Simulation summary

formula; system; functional; remark; result
cleavage of the Si–N bond in the cluster model Si(SiH₃)₃–NHSiH₃ of silicon-rich nitride by the anion HF₂⁻ in water; plus 3 explicit H2O, etchant conc. 1 M, proceeding associatively; LC-ωPBE-D3(BJ)/SMD//B3LYP-D4; this method missed its lab check; "G(reactant complex) − G(separated reactants) at 25 °C 31.4 kJ/mol; activation free energy ΔG‡ from the isolated reactants to TS1 at 25 °C (H transfer with formation of the Si-F bond) 48.0 kJ/mol; free energy ΔG of the reaction intermediate referenced to infinitely separated reactants (adduct, 25 °C) 6.5 kJ/mol; Gibbs free energy change from the separated reactants to the product complex at 25 °C -1.8 kJ/mol"
aqueous cleavage of the Si-H bond of Si-H at a corner of a ten-atom cage cut from silicon and capped with H, as on a (111) face (a cluster model of silicon) by F⁻ with NH4⁺; explicit solvation by 3 extra waters, 1 molar etchant in preassociated form, associative channel; PBE0-D3(BJ)/SMD//B3LYP-D4; this method missed its lab check; "G(reactant complex) − G(separated reactants) at 25 °C 26.6 kJ/mol; free energy ΔG of the reaction intermediate referenced to infinitely separated reactants (adduct, 25 °C) 62.2 kJ/mol; Gibbs free energy of TS2 (Si–H bond cleavage with H transfer) relative to the separated reactants at 25 °C 125.7 kJ/mol; Gibbs free energy change from the separated reactants to the product complex at 25 °C 9.5 kJ/mol"
cleavage of the Sn–O bond by aqueous HF₂⁻ in the Sn(OH)F₂-OSn(OH)₃ cluster model of SnO₂; 3 additional explicit waters, etchant concentration 1 mol/L, via initial coordination of the entering group to the metal; LC-ωPBE-D3(BJ)/SMD//B3LYP-D4; "this method missed its lab check; includes the metal's uptake of water; the metal may hold too few waters; forms with a further bridge, which can be much lower, were left out"; "G(reactant complex) − G(separated reactants) at 25 °C -135.7 kJ/mol; activation free energy ΔG‡ from the isolated reactants to TS1 at 25 °C (H transfer with formation of the Sn-F bond) -101.8 kJ/mol; free energy of intermediate 1 (bond not yet cleaved, new ligand other than water bound to the metal) at 25 °C with respect to the separated reactants -172.2 kJ/mol; Gibbs energy of the second transition state relative to the separated reactants (Sn-F forms, Sn-O breaks and H transfer, 25 °C) -100.0 kJ/mol; ΔG(IM2) relative to isolated reactants (bond unbroken, new metal-bound group other than H₂O, T = 25 °C) -189.6 kJ/mol; Gibbs energy of the third transition state relative to the separated reactants (Sn-O forms and Sn-O breaks, 25 °C) -104.3 kJ/mol"
the aqueous cleavage of the Si-O bond of Si(OSiH3)(OH)F-OSiH3 (a cluster model of SiO2) by HF with H3PO4; 3 further explicit waters, etchant at 1 mol/L, its parts already together, associative path; PBE0-D3(BJ)/SMD//B3LYP-D4; this method missed its lab check; "G(reactant complex) − G(separated reactants) at 25 °C 22.8 kJ/mol; activation free energy ΔG‡ from the isolated reactants to TS1 at 25 °C (H transfer with formation of the Si-F bond) 41.8 kJ/mol; Gibbs energy ΔG of transition state 2 (transfer of hydrogen) relative to the infinitely separated reactants at 25 °C 33.3 kJ/mol; Gibbs free energy change from the separated reactants to the second intermediate, an adduct, at 25 °C 32.6 kJ/mol; relative Gibbs energy of TS3 (Si-O scission, 25 °C, separated reactants = 0) 40.6 kJ/mol; Gibbs free energy change from the separated reactants to the product complex at 25 °C 15.4 kJ/mol"
aqueous-phase OH⁻ attack cleaving the Ti–N linkage of the TiF₃-NHTi(OH)₃ cluster representing an oxidized titanium nitride surface; hydrolysis reaction, 3 additional explicit waters, etchant concentration 1 mol/L; r2SCAN-D4/SMD//B3LYP-D4; "this method missed its lab check; includes the metal's uptake of water; the metal may hold too few waters; forms with a further bridge, which can be much lower, were left out"; "G(reactant complex) − G(separated reactants) at 25 °C -139.0 kJ/mol; Gibbs free energy change from the separated reactants to the product complex at 25 °C -191.0 kJ/mol"
the aqueous cleavage of the Si-Si bond of SiF3-SiH2OH (a cluster model of silicon) by F⁻; 3 further explicit waters, etchant at 1 mol/L, associative path; LC-ωPBE-D3(BJ)/SMD//B3LYP-D4; this method missed its lab check; "G(reactant complex) − G(separated reactants) at 25 °C 10.2 kJ/mol; Gibbs free energy of the first transition state (Si-F bond formation) relative to the separated reactants at 25 °C 11.9 kJ/mol; ΔG(INT1, adduct) at 25 °C relative to separated reactants -24.6 kJ/mol; Gibbs energy of the second transition state relative to the separated reactants (Si-O forms, Si-Si breaks and H transfer, 25 °C) 75.9 kJ/mol; G_rel of intermediate 2 after bond scission and attachment of a new group to the center (25 °C, reference: separated reactants) 46.8 kJ/mol; free energy at 25 °C of the third activated complex (4 hydrogen transfers) with the separated reactants taken as zero 51.8 kJ/mol"
the aqueous cleavage of the Si-Sb bond of SiF3-SbH2 (a cluster model of antimony-doped silicon) by water; 3 further explicit waters, in pure water, associative path; ωB97M-V/SMD//B3LYP-D4; this method missed its lab check; "G(reactant complex) − G(separated reactants) at 25 °C 26.9 kJ/mol; activation free energy ΔG‡ from the isolated reactants to TS1 at 25 °C (H transfer with formation of the Si-O bond) 57.6 kJ/mol; ΔG(INT1, adduct) at 25 °C relative to separated reactants 17.3 kJ/mol; Gibbs energy at 25 °C of the second transition state, where the silicon–antimony bond breaks, referenced to infinitely separated reactants 55.0 kJ/mol; G_rel of intermediate 2 after bond scission and attachment of a new group to the center (25 °C, reference: separated reactants) 46.0 kJ/mol; free energy at 25 °C of the third activated complex (3 hydrogen transfers) with the separated reactants taken as zero 52.1 kJ/mol"
acid hydrolysis of the In–P bond in the InP cluster model In(OH)₂(H₂O)-PH₂ by aqueous H₃O⁺; hydrolysis reaction, 2 additional explicit waters, etchant concentration 1 mol/L; ωB97M-V/C-PCM//B3LYP-D4; "this method missed its lab check; includes the metal's uptake of water; the metal may hold too few waters"; "G(reactant complex) − G(separated reactants) at 25 °C -69.9 kJ/mol; free energy of the first TS referenced to the isolated reactants, 3 H transferred, T = 25 °C 26.8 kJ/mol; ΔG(separated reactants → intermediate) at 25 °C (bond intact, no new groups on the metal other than aqua ligands) -35.4 kJ/mol; Gibbs energy at 25 °C of the second transition state, where the indium–phosphorus bond breaks, referenced to infinitely separated reactants -11.9 kJ/mol; Gibbs free energy change from the separated reactants to the product complex at 25 °C -33.8 kJ/mol"
breaking of the Ta-O bond in a cluster model of Ta₂O₅, TaO(OH)₂-OTaO(OH)₂, on reaction with H₃PO₄ in the aqueous phase; 2 additional explicit waters, etchant concentration 1 mol/L, via initial coordination of the entering group to the metal; LC-ωPBE-D3(BJ)/SMD//B3LYP-D4; "this method missed its lab check; includes the metal's uptake of water; the metal may hold too few waters; forms with a further bridge, which can be much lower, were left out"; "G(reactant complex) − G(separated reactants) at 25 °C -63.5 kJ/mol; Gibbs free energy of the first transition state (Ta-O bond formation) relative to the separated reactants at 25 °C -58.5 kJ/mol; free energy of intermediate 1 (bond not yet cleaved, new ligand other than water bound to the metal) at 25 °C with respect to the separated reactants -105.5 kJ/mol; Gibbs energy of the Ta–O bond-forming transition state (TS2) at 25 °C measured from the reactants at infinite separation -100.3 kJ/mol; ΔG(IM2) relative to isolated reactants (bond unbroken, new metal-bound group other than H₂O, T = 25 °C) -128.4 kJ/mol; relative Gibbs energy of TS3 (Ta-O scission, 25 °C, separated reactants = 0) -56.9 kJ/mol"
bond-cleaving attack of water, assisted by NH₃, on the Si–N bond of the SiON cluster model Si(OSiH₃)(NH₂)₂-NHSiH₃ in the aqueous phase; plus 3 explicit H2O, etchant conc. 1 M, proceeding associatively; PBE0-D3(BJ)/SMD//B3LYP-D4; this method missed its lab check; "G(reactant complex) − G(separated reactants) at 25 °C 15.9 kJ/mol; Gibbs free energy of the first transition state (Si-O bond formation) relative to the separated reactants at 25 °C 48.4 kJ/mol; ΔG(INT1, adduct) at 25 °C relative to separated reactants 42.5 kJ/mol; Gibbs free energy change from the separated reactants to the second intermediate, an adduct, at 25 °C 41.2 kJ/mol; ΔG(INT3, adduct) vs. separated reactants at 25 °C -6.1 kJ/mol; ΔG(TS4) vs. separated reactants (H transfer, 25 °C) 39.8 kJ/mol"
the aqueous cleavage of the Si-N bond of SiF3-NHSi(OH)3 (a cluster model of silicon nitride) by water (helped by H3PO4); 3 further explicit waters, etchant at 1 mol/L, associative path; r2SCAN-D4/SMD//B3LYP-D4; this method missed its lab check; "G(reactant complex) − G(separated reactants) at 25 °C 8.1 kJ/mol; Gibbs free energy of the first transition state (Si-O bond formation) relative to the separated reactants at 25 °C 23.2 kJ/mol; ΔG(INT1, adduct) at 25 °C relative to separated reactants 1.4 kJ/mol; Gibbs energy ΔG of transition state 2 (transfer of hydrogen) relative to the infinitely separated reactants at 25 °C 12.5 kJ/mol; Gibbs free energy change from the separated reactants to the second intermediate, an adduct, at 25 °C -20.2 kJ/mol; ΔG‡ for Si-O bond formation via TS3 measured from the separated reactants at 25 °C -3.4 kJ/mol"
silicon nitride wet-etch step in which aqueous H₃O⁺ breaks the Si-N bond of the model cluster Si(OH)₃-NHSi(NH₂)₃ by acid hydrolysis; plus 3 explicit H2O, etchant conc. 1 M, proceeding associatively; PBE0-D3(BJ)/SMD//B3LYP-D4; this method missed its lab check; "G(reactant complex) − G(separated reactants) at 25 °C -28.7 kJ/mol; Gibbs free energy of the first transition state (Si-O bond formation) relative to the separated reactants at 25 °C 29.3 kJ/mol; ΔG(INT1, adduct) at 25 °C relative to separated reactants 11.7 kJ/mol; Gibbs energy ΔG of transition state 2 (transfer of hydrogen) relative to the infinitely separated reactants at 25 °C 16.2 kJ/mol; Gibbs free energy change from the separated reactants to the second intermediate, an adduct, at 25 °C -5.8 kJ/mol; relative Gibbs energy of TS3 (Si-N scission, 25 °C, separated reactants = 0) -0.5 kJ/mol"